First-principles data

| compound | symmetry | system | functional | remark | result |
|---|---|---|---|---|---|
| hydroxylated monoclinic HfO2(001), with 7.6 bridging OH per nm² | - | F atom (bonded to Xe) of intact adsorbed XeF2, coverage 0.95 per nm² | HSE06 ΔSCF on r2SCAN+rVV10 geometries | not checked against measurements; at best metastable, as a reacted form is lower; less sure, as electrons probably drifted into a level that the hole pulls down | F 1s XPS chemical shift referenced to the F atom bonded to Xe in the free XeF2 molecule -0.81 eV |
| bulk BAs (F-43m) in which Mg substitutes for 6.25% of the B (N_Mg = 2.3×10²¹ cm⁻³) | - | periodic array of neutral dopants, at the undoped r2SCAN lattice, no spin-orbit coupling | r²SCAN | not checked against measurements; the Fermi level is uncertain | Fermi level position below the valence band maximum 0.474 eV; depth of E_F below the CB edge 1.587 eV |
| wurtzite GaN | P63mc | Sn on Ga's site next to interstitial H, net spin 1 μB at charge +1 and 0 μB at charge 0, in a metastable form at charge +1 | DD-r2SCAN | one charge is never the lowest (negative U); such values missed their lab check | relaxation energy in charge state +1, from the equilibrium geometry of charge state 0 0.82 eV; Huang–Rhys factor in charge state +1, starting from the geometry of charge state 0 20; effective mode energy in charge state +1, one-dimensional +1/0 configuration coordinate 37 meV; relaxation energy in charge state 0, from the equilibrium geometry of charge state +1 1.18 eV; Huang–Rhys factor in charge state 0, starting from the geometry of charge state +1 23; effective mode energy in charge state 0, one-dimensional +1/0 configuration coordinate 49 meV |
| alpha-quartz SiO2 | P3221 | C at the Si position next to Ge at the Si position (C_Si–Ge_Si), net spin 0 μB at charge 0 and 1 μB at charge -1 | HISS | one charge is never the lowest (negative U); such values missed their lab check | relaxation energy in charge state 0, from the equilibrium geometry of charge state -1 2.87 eV |
| layered hexagonal AlN (held flat) where O fills 6.25% of the anion sites and compensating vacancies fill 2.08% of the cation sites | - | clamped to the wurtzite phase's (0001) plane at -3% biaxial strain, Al47N45O3 cell | r2SCAN+rVV10 | not checked against measurements | relative energy with respect to the wurtzite film 656.0 meV per formula unit |
| non-crystalline Al3O3N | - | one N2 molecule, at one cell's bottleneck, in a ring of 5 Al, 2 N and 3 O atoms, centred 2.01 Å from the nearest atom of the undisturbed glass, closest contact N to O 2.15 Å | r2SCAN+rVV10 | not checked against measurements; a learned potential made the glass; bonds of the glass change; for the intact gas, which may also react with the glass; the gas is partly an ion, which semilocal DFT favours; a lower path may be missing | gas permeation barrier, taken as the maximum insertion energy along the easiest path through the glass with respect to the free gas 5.41 eV; migration energy E_m (deepest site to the peak of the lowest-barrier path across the glass) 3.35 eV; change in the permeation barrier due to zero-point motion 0.08 eV |
| tetragonal BaTiO3 | - | Sc at the Ba position (Sc_Ba) | DD-RSH-CAM | the perfect host is probably unstable at 0 K; a further charge may be stable; this method missed its lab check | max. stable charge state q 1 e; minimum stable charge q_min 0.00 e |
| non-crystalline GeS2 | - | reaction Ge-S + HBr → Ge-Br + H-S of one molecule with one Ge-S bond, at one 2.27 Å bond picked as typical, with the attacked Ge bonded to 4 S, and the leaving S to 2 Ge at an angle of 82° to the bond, before the molecule comes | r2SCAN+rVV10 | a learned potential made the glass | Bader charge on the attacked Ge atom 1.38 e; AIM charge on the departing sulfur atom -0.74 e |